AlGa2As2Sb (Imm2, no. 44), (010) face, t_film = 6.2 Å by GGA-PBEsol -> specific surface energy 0.68 J m-2
GeSi2N4 (P2_1/m, no. 11), (001) face, t_film = 13.6 Å by CHGNet 0.3.0+D3(BJ) (machine-learned potential) -> specific surface energy 1.98 J m-2
α-cristobalite SiO2 (P41212), (001) surface, 8.8 Å film by GGA-PBE -> specific surface energy 1.91 J m-2 [experimental value: SiO2 (amorphous): mean surface energy 0.259 J/m² (296 K, surface in air, HF solution calorimetry)]
α-Ti (P63/mmc), (0001) surface, 9.2 Å film by WC (remark: doubtful: it includes the strain energy of another functional's geometry) -> specific surface energy 2.14 J m-2 [experimental value: Ti (P63/mmc): mean surface energy 1.7 J/m²]
hcp Co (P6_3/mmc, no. 194), (0001) face, t_film = 15.9 Å by EAM (force field) -> specific surface energy 2.31 J m-2 [experimental value: Co (β (HCP), P63/mmc): mean surface energy 2.1 J/m²]
NbTa2C3 (Immm, no. 71), (010) face, t_film = 9.0 Å by PET-OMAD-S (machine-learned potential) -> specific surface energy 1.57 J m-2
Ir, (001) face, t_film = 3.8 Å by GGA-PBE (remark: doubtful: it includes the strain energy of another functional's geometry) -> specific surface energy 2.96 J m-2
InSc5N6 (Cmmm, no. 65), (010) face, t_film = 6.8 Å by GGA-PBE -> specific surface energy 1.16 J m-2
rocksalt SrO (Fm-3m, no. 225), (110) face, t_film = 7.2 Å by LDA -> specific surface energy 1.32 J m-2
ordered Ga0.5Al0.5P (R3m, no. 160), (11-20) face, t_film = 3.9 Å by PET-OMAD-S (machine-learned potential) -> specific surface energy 0.79 J m-2
Fe2Ni (P-3m1), (0001) surface, 12.1 Å film by MACE-MPA-0 (machine-learned potential) -> specific surface energy 2.57 J m-2
B2NP (P3m1, no. 156), (11-20) face, t_film = 4.3 Å by optB88-vdW (remark: doubtful: it includes the strain energy of another functional's geometry) -> specific surface energy 0.72 J m-2
AlIn2Cu3O6 (C2/m, no. 12), (100) face, t_film = 7.1 Å by MACE-MPA-0+D3(BJ) (machine-learned potential) -> specific surface energy 1.92 J m-2
MoNaSO (R3m, no. 160), (11-20) face, t_film = 6.1 Å by AM05 (remark: doubtful: it includes the strain energy of another functional's geometry) -> specific surface energy 0.34 J m-2
Rh, (111) face, t_film = 8.8 Å by MEAM (force field) -> specific surface energy 2.60 J m-2
marcasite-type OsP2 (Pnnm), (010) surface, 11.8 Å film by LAK (remark: doubtful: it includes the strain energy of another functional's geometry) -> specific surface energy 1.67 J m-2